Simulation summary

- AgAl$_{4}$CuNi (Pm): LDA density of states within about 0.4 eV of the Fermi energy 0.358 states/eV per atom
- AsHf$_{6}$N$_{11}$Sc$_{9}$ (Cm): PBEsol density of states within about 0.4 eV of the Fermi energy 0.332 states/eV per atom
- Mo$_{3}$Se$_{7}$TaTe (Cm): r2SCAN density of states within about 0.4 eV of the Fermi energy 0.346 states/eV per atom
- C$_{6}$Ta$_{2}$WZr$_{3}$ (P1), neutral zirconium vacancy (site 2 of 3), 36-atom cell: HSE03 density of states within about 0.4 eV of the Fermi energy 0.214 states/eV per atom
- PtSe$_{2}$Te$_{2}$Zr (P3m1): vdW-DF-C09 density of states within about 0.4 eV of the Fermi energy 0.243 states/eV per atom
- SrAgCuGe2 (I-4m2), Al substituting for Ge, 10% Al: HSE06 density of states within about 0.4 eV of the Fermi energy 0.281 states/eV per atom
- Fe3Co4Pt (I4/mmm), neutral Co-on-Pt antisite, 32-atom cell: HSEsol density of states within about 0.4 eV of the Fermi energy 0.319 states/eV per atom, degree of spin polarisation around E$_{F}$ -30.54 %, net μ$_{spin}$ per cell 70.51 μB, maximum local spin moment 3.402 μB
- Cl$_{2}$Sb$_{5}$Se$_{18}$Y$_{25}$ (C2), close pair: HSE06 density of states within about 0.4 eV of the Fermi energy 0.428 states/eV per atom
- Ba$_{3}$LaMg$_{10}$Si$_{6}$ (I4mm): PBEsol density of states within about 0.4 eV of the Fermi energy 0.373 states/eV per atom, energy of mixing ΔE$_{mix}$ (reference states: La$_{2}$Mg$_{5}$Si$_{3}$ and Ba$_{2}$Mg$_{5}$Si$_{3}$, both in space group P4mm) 19.77 meV/atom
- HfAs (R3m), Ta substituting for Hf (site 2 of 2), 1 in 14: SOGGA density of states within about 0.4 eV of the Fermi energy 0.365 states/eV per atom
- HfPdNiAl (P-6m2), neutral Ni-on-Pd antisite, 32-atom cell: r2SCAN+rVV10 density of states within about 0.4 eV of the Fermi energy 0.510 states/eV per atom
- Ag$_{4}$Ba$_{2}$Ge$_{3}$Sn (P$\bar{4}$m2), neutral germanium vacancy (5-fold site), 30-atom cell: HSE12 density of states within about 0.4 eV of the Fermi energy 0.356 states/eV per atom
- AlPd (P2$_{1}$3), germanium at the aluminum position, 1 in 16: r2SCAN+SOC density of states within about 0.4 eV of the Fermi energy 0.207 states/eV per atom
- orthorhombic Cu$_{2}$GeSe$_{3}$: LDA density of states within about 0.4 eV of the Fermi energy 0.200 states/eV per atom
- CuPdTe$_{4}$ (P2/m): r2SCAN+SOC density of states within about 0.4 eV of the Fermi energy 0.512 states/eV per atom
- L12-ordered Fe$_{3}$Pt, iridium at the platinum position, 1 in 8: HSE06 density of states within about 0.4 eV of the Fermi energy 0.344 states/eV per atom, degree of spin polarisation around E$_{F}$ -50.56 %, net μ$_{spin}$ per cell 78.68 μB, maximum local spin moment 3.316 μB